When a Cd_Ti center in tetragonal Ti2N [No. 136] is calculated with DFT-r2SCAN (remark: not checked against measurements), the defect formation energy of dissolved Cd, chemical potentials fixed by bulk Cd and bulk Ti is 4.18 eV.

When one NH3 molecule in amorphous GeS2 network (most stable site in a single supercell, center 2.81 Å from the nearest unperturbed host atom, shortest guest–host distance d(N–Ge) = 2.00 Å) is calculated with PBE0-D3(BJ) on r2SCAN+rVV10 geometries (remark: not checked against measurements; a learned potential made the glass; bonds of the glass change), the gas insertion energy E_ins (w.r.t. the free gas, negative for binding) is -1.31 eV.

We ran optB86b-vdW on r2SCAN geometries on a Re_i center in hexagonal Ti3SiC2 [No. 194] (remark: not checked against measurements) and found that its Re defect formation energy (reference: elemental bulk Re) is 1.93 eV.

We ran RPBE on rescaled r2SCAN geometries on a S_i center in orthorhombic Ni2Si [No. 62] (minimum-energy configuration, S uptake from S2 gas) (remark: not checked against measurements; the small cell strains the interstitial, raising its energy) and found that its energy of solution ΔE_sol (ZPE not included) is 3.62 eV and its impurity solution energy after r2SCAN zero-point correction is 3.66 eV.

When a B_i center in orthorhombic Mo2C [No. 60] (B at the most stable site, with 6 Mo and 2 C neighbors, relative to α-rhombohedral boron) is calculated with DFT-r2SCAN (remark: not checked against measurements), the energy of solution ΔE_sol (ZPE not included) is 0.69 eV.

We ran PBE0-D3(BJ) on r2SCAN+rVV10 geometries on one triplet O2 molecule in amorphous La2Si2O7 (at one cell's lowest site, centred 2.35 Å from the nearest atom of the undisturbed glass, closest contact O to O 2.45 Å) (remark: not checked against measurements; a learned potential made the glass; the search can miss sites where the gas takes an electron or reacts) and found that its gas insertion energy E_ins (w.r.t. the free gas, negative for binding) is 0.55 eV.

When a Cd_Si center in orthorhombic IrSi [No. 62] is calculated with DFT-r2SCAN (remark: not checked against measurements), the defect formation energy of dissolved Cd, chemical potentials fixed by bulk Cd and bulk Si is 2.81 eV.

We ran DFT-r2SCAN on a Ti_i center in trigonal V2N [No. 162] (remark: not checked against measurements; it pushes an atom of V off its site) and found that its Ti defect formation energy (reference: elemental bulk Ti) is 4.69 eV.

When an extra Ir atom in hydrogenated amorphous carbon (a-C:H) with 36% H (charge -1, Fermi level at mid-gap, mean over cells' lowest sites) is calculated with DD-PBE0 on r2SCAN geometries (remark: not checked against measurements; the glass is a bond-switching model), the solution energy relative to an isolated Ir atom is -4.07 eV.